Simulation summary

[optB88-vdW//rev-vdW-DF2] the reaction HCHO* → CH2* + O* on Ru(0001) precovered with 1.9 (MeCp) per nm², 1.59 nm² cell (remark: not checked against measurements): ΔE_rxn (species adsorbed separately) = -0.99 eV
[DD-r2SCAN] bixbyite indium sesquioxide (Ia-3, #206), (N_O–V_O) defect complex, μ_tot(q = +2) = 1 μB, μ_tot(q = +1) = 0 μB, q = +1 in a metastable atomic configuration (remark: one charge is never the lowest (negative U); such values missed their lab check): free-to-bound emission linewidth at 0 K (electron capture in charge state +2) = 0.41 eV
[HSE06 ΔSCF on r2SCAN+rVV10 geometries] hydroxylated (-111) face of monoclinic-phase HfO2 bearing 2.3 terminal and 2.3 bridging OH groups per square nanometer, surface Hf atom (bonded to 6 O, and to O of the adsorbate; 1.6 Å below the adsorbate-free surface's top heavy atom; one of 3 alike) beside intact adsorbed Co(CO)3(NO), 0.76 nm⁻² coverage (remark: its lab check passed, but had no case like this; its calibration, in a metal, may not carry over; a bond of the surface opens; less sure for a transition metal in a compound): Hf 4f7/2 binding energy (referenced to the vacuum level of the adsorbate-free surface, calibrated to one measured line) = 21.53 eV
[LAK with a full core hole on r2SCAN geometries] amorphous indium zinc oxide with an atomic In:Zn ratio of 1:3, O atom (neighbours Zn at 1.92 Å (which has 4 O), Zn at 1.93 Å (4 O), In at 2.06 Å (5 O), Zn at 2.32 Å (4 O); 3.52 Å from the defect) at an O vacancy (charge +2; the missing O was bonded to 2 In and 1 Zn; nearest metals In at 2.4 Å, In at 2.4 Å, Zn at 2.7 Å, Zn at 3.0 Å and Zn at 3.4 Å), broadened by 1 eV, energy scale aligned to the experimental peak of ZnO (remark: not checked against measurements; a learned potential made the glass): maximum cross-section σ_max of the 1st of 3 O K-edge absorption peaks = 0.91 Mb, maximum cross-section σ_max of O K-edge absorption peak 2 of 3 = 0.82 Mb, oxygen K-edge X-ray absorption cross section at peak 3 of 3 = 0.56 Mb
[rev-vdW-DF2] surface dissociation step SiH2F* + * → SiHF* + H* on Co/Si-terminated CoSi2(110) (remark: not checked against measurements): ΔE_rxn (species adsorbed separately) = 0.09 eV
[r2SCAN on HSE06 geometries] β-gallia (C2/m, #12), (Si_Ga–Ti_Ga) defect complex, charge +1, spin 1/2, on the Ga site with 4 O at a mean 1.84 Å and the Ga site with 6 O at a mean 2.00 Å, about Cs symmetry, nucleus: O with 1 Si at 1.65 Å and 1 Ti at 2.08 Å, 2.08 Å from the atom with the most spin: ¹⁷O quadrupole coupling constant = -3.48 MHz, N↑ − N↓ in the atom's Voronoi cell = -0.002 electrons
[HSE06 on r2SCAN geometries] amorphous In-Zn oxide (In:Zn = 1:2), O atom (bonded to 2 In and 2 Zn at 1.92 to 2.24 Å), defect-free, quenched sample 4 (remark: such values missed their lab check; a learned potential made the glass): ¹⁷O C_Q = -2.01 MHz
[r2SCAN+rVV10] otherwise H-covered diamond(110), reaction B(CH3)3(g) → B(CH3)2* + CH3* (dissociative adsorption) at two bonded surface atoms (bare C and bare C), 1.07 nm² cell: zero-point energy correction to the activation energy from the adsorbed state = -0.02 eV, ZPE correction to the transition state energy, referenced to the separated reactants = -0.02 eV, zero-point energy correction to the adsorption energy before reaction = 0.00 eV, difference in zero-point energy between the product and the separated reactants (product minus reactants) = 0.10 eV
[HSE] GaAl7N8 (Cm, #8), Gd_Al, ordered-alloy cell, site 2a, N coordination number 4, mean interatomic distance to these N atoms 1.90 Å: q_max (stable charge states) = 1 e, lowest value of q among the stable charge states = 0.00 e
[HSE06 at r2SCAN's lattice] HfSiO4 (I41/amd), B on Si's site next to Ti on Hf's site, charge -1, C2v symmetry, local vibrational mode: the highest of 4, in a phonon gap (remark: its lab check passed, but had no case like this): harm. freq. = 862 cm^-1
[HSE] alpha-aluminium oxide (R-3c, #167), As_Al, overall spin moment 1 μB when the defect charge is +1, 0 μB when it is 0 (remark: one charge is never the lowest (negative U); such values missed their lab check): structural relaxation energy of the q = +1 state from the atomic positions of the q = 0 state = 1.41 eV, Huang–Rhys factor on the q = +1 potential energy surface, starting from the q = 0 structure = 19, effective vibrational energy ħΩ of the charge +1 state along the +1/0 configuration coordinate = 65 meV, structural relaxation energy of the q = 0 state from the atomic positions of the q = +1 state = 1.61 eV, Huang–Rhys factor on the q = 0 potential energy surface, starting from the q = +1 structure = 22, effective vibrational energy ħΩ of the charge 0 state along the +1/0 configuration coordinate = 67 meV
[r²SCAN] substitutional Co at an Al site of the coincidence interface joining Al-terminated θ-phase CuAl2(001) to Ta-terminated WC-structured TaN(0001), substitution at the most open Al site, coverage one solute per 1.08 nm², 3 and 15 surface cells matched, relative rotation 15°, TaN strained 0.1% and -3.7% (remark: not checked against measurements; an idealized interface, with no sites tried inside the TaN; a lower, rearranged form isn't counted): ΔE_seg from a substitutional site in bulk CuAl2 (negative = attractive) = -0.35 eV
[r2SCAN+rVV10] β-Si3N4(0001) with F and NH coverages of 6.0 and 6.0 nm⁻², etch step (*N)SiF3 + CH3F(g) → *N(CH3) + SiF4(g) (CH3F breaking the last Si-N back bond; once the site has reacted with 2 HF), 1.50 nm² slab model (remark: one edge is a state of the slab's back): calculated electronic gap of the starting thin slab model, counting surface states = 4.61 eV, calculated transition-state bandgap of the thin slab with surface states = 1.00 eV, calculated E_g (thin slab with surface states, after the step, any gaseous product desorbed) = 4.59 eV
[HSE06-D3//r2SCAN+rVV10] SiMe3Cl adsorbed on amorphous Ta2O5 with 4.7 OH per nm², coverage 0.79 per nm², reacted: split into SiC3H9 (on O) and Cl (unbound), 1 Si-Cl bond opened (remark: not checked against measurements; one small patch, and a learned potential made the glass; the surface is metastable, as it has a lower form; other products may be lower): reactive chemisorption energy, gas-phase reference (negative = exothermic) = -1.65 eV
[r²SCAN] platinum cobaltate (PtCoO2) (R-3m, #166), delafossite structure, uniaxial tension along [10-10], all other stress components relaxed: shortest Co–O bond length at peak stress among bonds present in the unstrained crystal = 1.91 Å, maximum Co–O bond length at peak stress (bonds as defined in the unstrained crystal) = 2.15 Å, shortest Pt–O bond length at peak stress among bonds present in the unstrained crystal = 1.98 Å, maximum Pt–O bond length at peak stress (bonds as defined in the unstrained crystal) = 1.98 Å
[rev-vdW-DF2] a 4-atom Mn cluster on bare Si(100), with buckled dimers (p(2×2)), unreacted with the surface (remark: the same calculation in r2SCAN+rVV10 missed its lab check; an atom lies within the surface; the heaped form may be barely stable, or a saddle; its magnetic state differs between methods; the flat form isn't level): energy of the non-flat (heaped or upright) geometry referenced to the flat-lying geometry = 0.42 eV